DFT results

Within DFT-r2SCAN, Ti3O3N2 in Cm is found to have a ∂Eg/∂p of 3.6 meV/GPa, a calculated band gap volume deformation potential of -0.73 eV, a calculated volume deformation potential of the minimum direct band gap of -0.69 eV and a B of 203 GPa.
HfTaPd6 in P63/mmc was studied in DFT-r2SCAN, where its shortest Pd–Pd distance equals 2.76 Å, its nearest-neighbour Hf–Pd distance equals 2.78 Å and its nearest-neighbour Ta–Pd distance equals 2.78 Å.
Within DFT-r2SCAN, tetragonal TiCrPt6 in P4/mmm, No. 123 is found to have a formation energy of -0.65 eV atom⁻¹.
La4SnSeS2 in P2/m was studied in r2SCAN+rVV10 (remark: metallic, and in good metals electrons carry most of the heat), where its K/G equals 1.81, its longitudinal sound velocity equals 4.54 km s⁻¹, its vt equals 2.56 km s⁻¹, its Debye velocity equals 2.85 km s⁻¹, its Debye temperature θD equals 278 K and its κph,min equals 0.58 W/m·K.